{"formula": "half-Heusler ScNiSb", "sg": "F-43m", "xc": "rev-vdW-DF2", "remark": "doubtful: the gap is so narrow that the bands may be inverted", "electron band mass [m₀]": 0.81}
{"formula": "cuprite (dicopper oxide)", "case": "(001) biaxial strain, ε = +1.6%", "xc": "rigid-ion Morse (force field)", "E(ε) − E(0) [meV per atom]": -0.545, "average in-plane stress (tensile positive) [GPa]": -0.434}
{"formula": "HgMgSeTe", "sg": "R3m, rhombohedral", "xc": "PBE0", "computed minimum direct band gap [eV]": 1.529}
{"formula": "Ag3Zn3Si2", "sg": "Pmm2", "xc": "PET-OMat-S (machine-learned potential)", "remark": "doubtful: it relaxed to a cell whose proportions differ from the given one's by over 8%", "minimum optical phonon frequency ω_min at the Γ point (imaginary modes negative) [1/cm]": -81.53}
{"formula": "Sr₂PbMgNb₂O₉", "sg": "P3̄m1, trigonal", "case": "at 15 GPa", "xc": "GGA-PBE", "cell volume per atom [Å^3/atom]": 12.1}
{"formula": "wurtzite aluminium nitride", "case": "(101̄0) biaxial strain, ε = +1.6%", "xc": "GGA-PBEsol", "minimum optical phonon frequency ω_min at the Γ point (imaginary modes negative) [1/cm]": 230.2, "average ε∞": 4.616, "lab value": "unstrained AlN (P63mc): electronic permittivity = 4.6"}
{"formula": "W₂VCrN₄", "sg": "Pmm2, orthorhombic", "case": "uniaxial [100] strain of +2%, laterally clamped", "xc": "GGA-PBE", "computed energy band gap [eV]": 0.00}
{"formula": "LaCuSTe", "sg": "P2₁/c, monoclinic", "case": "(010) biaxial strain, ε = +0.75%", "xc": "PBE+D3", "hole effective mass (harmonic mean over directions) [m₀]": 0.328, "E(ε) − E(0) [meV per atom]": 0.955, "average in-plane stress (tensile positive) [GPa]": 0.868}
{"formula": "Ag₂PbO₂ (silver plumbite)", "sg": "C2/c, monoclinic", "xc": "revPBE", "remark": "doubtful: it includes the strain energy of another functional's geometry", "enthalpy of formation [eV per atom]": -0.48}
{"formula": "BeZn₃Se₄", "sg": "R3m, rhombohedral", "xc": "GGA-PBEsol", "density [g/cm3]": 5.138, "average nearest-neighbour interatomic distance [Å]": 2.357, "cell length a [Å]": 3.901, "unit cell dimension c [Å]": 38.34, "mean Se-site bond distance (CN = 4) [Å]": 2.393}
{"formula": "Co5Pd3", "sg": "Pm", "case": "-0.5% biaxial strain in the (100) plane", "xc": "GGA-PBEsol", "net magnetic moment μ [μB/atom]": 1.20}
{"formula": "CsRbLi₄Br₆", "sg": "C2/m, monoclinic", "xc": "GGA-PBE", "enthalpy of formation [eV per atom]": -1.70}